Calculated properties

Crystal	Space group	Case	Method	Remark	Result
LaO8ScTa2	Cm, No. 8	uniaxially strained by -1% along [100]	GGA-PBEsol	doubtful	hole mass (harmonic mean over directions) 3.863 m_e
Al3As2P	C222, No. 21	-	PBE+D4	-	hole mass (harmonic mean over directions) 0.266 m_e
ordered Ge0.5Si0.5O2	P-6m2, No. 187	-	LAK	doubtful	hole mass (harmonic mean over directions) 1.888 m_e
mercurous bromide	I4/mmm, No. 139	uniaxially strained by +0.8% along [100]	optB88-vdW	doubtful	hole mass (harmonic mean over directions) 0.679 m_e
Ba2BiNbO6	Amm2, No. 38	-	RPBE	doubtful	hole mass (harmonic mean over directions) 0.265 m_e
Zr5S8Se2	P-3m1	-	PBE+D3(BJ)	-	hole mass (harmonic mean over directions) 0.316 m_e
O10Ta3V	Pm, No. 6	at 20 GPa	optB88-vdW+U	-	hole mass (harmonic mean over directions) 2.143 m_e
AlBi2Sc	R3m, No. 160	-	GGA-PBEsol	doubtful: the gap is so narrow that the bands may be inverted	hole mass (harmonic mean over directions) 0.221 m_e
ordered Sc0.6Ga0.4N	C2/m, No. 12	-2.25% (100) biaxial strain	GGA-PBEsol	-	hole mass (harmonic mean over directions) 0.444 m_e; energy relative to the unstrained cell 15.52 meV/atom; mean in-plane stress, positive in tension -10.65 GPa
Ga5InN6	P31m, No. 157	+2% (10-10) biaxial strain	GGA-PBEsol	-	hole mass (harmonic mean over directions) 0.316 m_e; energy relative to the unstrained cell 10.18 meV/atom; mean in-plane stress, positive in tension 6.843 GPa
Y2OTe2	P-6m2	-	GGA-PBE	-	hole mass (harmonic mean over directions) 0.565 m_e; shear modulus (Hill average) 21.05 GPa; Young's modulus (Hill average) 56.43 GPa; elastic constant C11 96.71 GPa; elastic constant C12 50.56 GPa
ordered TlGaS0.5Se1.5	P3m1, No. 156	-	r2SCAN+D3(BJ)-ATM	-	hole mass (harmonic mean over directions) 0.187 m_e
iron arsenic sulfide	P21/c, No. 14	-1% (100) biaxial strain	LDA	doubtful: the k-points may have missed a band edge, or a crossing of bands	hole mass (harmonic mean over directions) 2.247 m_e
ordered Sc0.5In0.5N	P4/mmm, No. 123	-	RPBE+SOC	doubtful: the gap is so narrow that the bands may be inverted	hole mass (harmonic mean over directions) 0.544 m_e
ordered Sr0.5Ca0.5TiO3	Fm-3m, No. 225	-	r²SCAN	doubtful	hole mass (harmonic mean over directions) 1.155 m_e
AsAuBiBr	R3m, No. 160	-	PBE+D3(BJ)	-	hole mass (harmonic mean over directions) 0.523 m_e